Calculated properties

Calculations on CdPbSe2 in R-3m with DFT-PBEsol (remark: doubtful: the gap is so narrow that the bands may be inverted) yield an orientationally averaged effective hole mass (harmonic average) of 0.390 mₑ.
Calculations on Ba2ZrSnO6 in P4/mmm with DFT-r2SCAN (remark: doubtful) yield an orientationally averaged effective hole mass (harmonic average) of 1.121 mₑ.
With rev-vdW-DF2, we obtain for a freestanding sheet of thallium(I) fluoride-I in P4/nmm (2 layers) (remark: doubtful) an orientationally averaged effective hole mass (harmonic average) of 1.183 mₑ.
Calculations on a freestanding sheet of P-gold monobromide (2 layers) with r2SCAN+D3(BJ) (remark: doubtful) yield an orientationally averaged effective hole mass (harmonic average) of 0.399 mₑ.
Calculations on a freestanding sheet of NbBiSn2O6 in R3 (1 layer) with r2SCAN+rVV10 yield an orientationally averaged effective hole mass (harmonic average) of 2.397 mₑ.
Calculations on PbSb2O3S3 in Cm with DFT-PBEsol yield an orientationally averaged effective hole mass (harmonic average) of 1.161 mₑ.
Calculations on Zn2Ag4Si2S7O in P1 with DFT-r2SCAN (remark: doubtful) yield an orientationally averaged effective hole mass (harmonic average) of 1.815 mₑ.
Calculations on Sc2Ge2Se2S3 in P3m1 with LDA (VWN) yield an orientationally averaged effective hole mass (harmonic average) of 0.765 mₑ.
Calculations on NbTaLu2O8 in Immm with DFT-PBEsol yield an orientationally averaged effective hole mass (harmonic average) of 2.333 mₑ.
Calculations on a sheet of Sn2S3Se in Cm (3 layers) with r2SCAN+D3(BJ) yield an orientationally averaged effective hole mass (harmonic average) of 0.477 mₑ.
Calculations on InAlS3 in R3c with DFT-PBE yield an orientationally averaged effective hole mass (harmonic average) of 0.669 mₑ.
Calculations on Nb3Al3N8 in P-6 with DFT (LDA) (remark: doubtful) yield an orientationally averaged effective hole mass (harmonic average) of 1.323 mₑ.
With PBEsol+D3(BJ), we obtain for CdZn4Se5 in Cm an orientationally averaged effective hole mass (harmonic average) of 0.282 mₑ.
Calculations on ScGaInAlO6 in Cm with DFT-PBEsol (remark: doubtful) yield an orientationally averaged effective hole mass (harmonic average) of 2.005 mₑ.
With PBEsol+D3(BJ), we obtain for AlInAs2 in Cm an orientationally averaged effective hole mass (harmonic average) of 0.126 mₑ.
Calculations on MgZn3Ge2Si2N8 in P1 with DFT (LDA) (remark: doubtful) yield an orientationally averaged effective hole mass (harmonic average) of 0.845 mₑ.